DFT results

## Ge2O5Zn (#2)
HSE06 results
theoretical direct band gap: 4.183 eV

## C12H12Br2Cl2CuN2 (#2)
LDA results
largest atomic spin magnetic moment: 0.438 μ_B